At the r2SCAN+U level, Li2AcUF8 (I-4, no. 82) shows a closest Li–F contact distance of 1.89 angstrom, a closest U–F contact distance of 2.40 angstrom and a closest Ac–F contact distance of 2.48 angstrom. At the r2SCAN+rVV10 level, BaSrNi (C2/m, no. 12) shows a shortest Ni–Ni distance of 2.29 angstrom, a closest Ba–Ni contact distance of 2.98 angstrom and a closest Sr–Ni contact distance of 3.01 angstrom. According to r2SCAN+rVV10, RbPtBi (C2/m, no. 12) has a closest Pt–Bi contact distance of 2.69 angstrom and a closest Rb–Pt contact distance of 3.23 angstrom. According to r2SCAN, Hf2PtAs (P2_1/m, no. 11) has a closest Pt–As contact distance of 2.63 angstrom, a closest Hf–Pt contact distance of 2.68 angstrom and a closest Hf–As contact distance of 2.69 angstrom. At the r2SCAN level, K4Zn2GeSi (Amm2) shows a closest Zn–Si contact distance of 2.35 angstrom, a closest Zn–Ge contact distance of 2.40 angstrom and a shortest K–K distance of 3.50 angstrom. At the r2SCAN+rVV10 level, C38H28N2O8 (P-1, no. 2) shows a closest H–O contact distance of 1.02 angstrom, a closest C–H contact distance of 1.08 angstrom, a closest C–O contact distance of 1.22 angstrom, a closest C–N contact distance of 1.34 angstrom and a shortest C–C distance of 1.38 angstrom. At the r2SCAN level, Rb3Ba2RhO6 (C2/m, no. 12) shows a closest Rh–O contact distance of 2.01 angstrom, a closest Ba–O contact distance of 2.63 angstrom and a closest Rb–O contact distance of 2.75 angstrom. At the r2SCAN level, HoCd (Pm-3m, no. 221) shows a closest Ho–Cd contact distance of 3.21 angstrom. At the r2SCAN+U level, Sr2La2CuMnO8 (Pmmm, no. 47) shows a closest Cu–O contact distance of 1.92 angstrom, a closest Mn–O contact distance of 1.92 angstrom, a closest La–O contact distance of 2.35 angstrom and a closest Sr–O contact distance of 2.42 angstrom. At the r2SCAN level, Cu3Al (P4/mmm, no. 123) shows a shortest Cu–Cu distance of 2.49 angstrom and a closest Cu–Al contact distance of 2.53 angstrom. At the r2SCAN level, CaIrAl4Si2 (P4/mmm, no. 123) shows a shortest Si–Si distance of 2.36 angstrom, a closest Ir–Al contact distance of 2.50 angstrom and a closest Ca–Si contact distance of 3.16 angstrom. At the r2SCAN+U level, Ra4CoRe2O12 (R-3m, no. 166) shows a closest Re–O contact distance of 1.83 angstrom, a closest Co–O contact distance of 2.18 angstrom and a closest Ra–O contact distance of 2.87 angstrom. According to r2SCAN+rVV10, NaIn2NpCl6 (C2/m, no. 12) has a closest Na–Cl contact distance of 2.71 angstrom, a closest Np–Cl contact distance of 2.72 angstrom and a closest In–Cl contact distance of 3.15 angstrom. According to r2SCAN, Ta5Tc4Os (P4/mmm, no. 123) has a closest Ta–Tc contact distance of 2.71 angstrom and a closest Ta–Os contact distance of 2.77 angstrom. At the r2SCAN level, Li2CdSn (F-43m, no. 216) shows a closest Li–Cd contact distance of 2.93 angstrom and a closest Li–Sn contact distance of 2.93 angstrom. At the r2SCAN+rVV10 level, Al2SeSBr2 (Cm, no. 8) shows a closest Al–Br contact distance of 2.25 angstrom, a closest Al–S contact distance of 2.31 angstrom and a closest Al–Se contact distance of 2.41 angstrom. According to r2SCAN, indium antimonate (I4_1md, no. 109) has a closest Sb–O contact distance of 1.94 angstrom and a closest In–O contact distance of 2.08 angstrom. According to r2SCAN, Ca2Y3Sn4 (P2_1/c, no. 14) has a shortest Sn–Sn distance of 3.01 angstrom, a closest Y–Sn contact distance of 3.07 angstrom and a closest Ca–Sn contact distance of 3.28 angstrom. According to r2SCAN+rVV10, C18H15NO6 (P-1, no. 2) has a closest C–H contact distance of 1.08 angstrom, a closest C–O contact distance of 1.21 angstrom, a closest O–N contact distance of 1.22 angstrom and a shortest C–C distance of 1.38 angstrom. At the r2SCAN level, TiPt5As (P4/mmm, no. 123) shows a closest Pt–As contact distance of 2.57 angstrom, a shortest Pt–Pt distance of 2.76 angstrom and a closest Ti–Pt contact distance of 2.76 angstrom. According to r2SCAN+U, Mn3O5(OH) (Cm, no. 8) has a closest O–H contact distance of 0.98 angstrom and a closest Mn–O contact distance of 1.83 angstrom. According to r2SCAN, TiTa2V2B6 (Cmmm, no. 65) has a shortest B–B distance of 1.75 angstrom, a closest V–B contact distance of 2.30 angstrom, a closest Ta–B contact distance of 2.34 angstrom and a closest Ti–B contact distance of 2.37 angstrom. At the r2SCAN level, WFe2P12 (Pbcn, no. 60) shows a closest Fe–P contact distance of 2.15 angstrom, a shortest P–P distance of 2.23 angstrom and a closest W–P contact distance of 2.48 angstrom. At the r2SCAN level, ThCr2Si2-type SrCo2P2 (I4/mmm) shows a closest Co–P contact distance of 2.19 angstrom and a closest Sr–P contact distance of 3.21 angstrom. According to r2SCAN, Hf4ZrRh5 (P4/mmm, no. 123) has a closest Hf–Rh contact distance of 2.75 angstrom and a closest Zr–Rh contact distance of 2.95 angstrom. According to r2SCAN+rVV10, BaSr8As6 (R-3) has a closest Sr–As contact distance of 3.07 angstrom and a closest Ba–As contact distance of 3.43 angstrom. At the r2SCAN+rVV10 level, Ba2In2Bi2As (C2/m, no. 12) shows a closest In–As contact distance of 2.67 angstrom, a closest In–Bi contact distance of 3.17 angstrom and a closest Ba–As contact distance of 3.19 angstrom. At the r2SCAN level, CaCu8Sb4 (I4/m, no. 87) shows a shortest Cu–Cu distance of 2.54 angstrom, a closest Cu–Sb contact distance of 2.64 angstrom and a closest Ca–Sb contact distance of 3.34 angstrom. According to r2SCAN+U, ferric arsenate (Imma, no. 74) has a closest As–O contact distance of 1.65 angstrom and a closest Fe–O contact distance of 1.96 angstrom. At the r2SCAN+U level, CdCoPuO6 (P-31c, no. 163) shows a closest Co–O contact distance of 1.91 angstrom, a closest Pu–O contact distance of 2.01 angstrom and a closest Cd–O contact distance of 2.29 angstrom. According to r2SCAN+U, RbW2MoO8 (P-3m1, no. 164) has a closest W–O contact distance of 1.74 angstrom, a closest Mo–O contact distance of 2.09 angstrom and a closest Rb–O contact distance of 3.01 angstrom. At the r2SCAN level, Ti2NbMo2 (R-3m) shows a shortest Mo–Mo distance of 2.60 angstrom, a closest Ti–Mo contact distance of 2.70 angstrom and a closest Nb–Mo contact distance of 2.80 angstrom.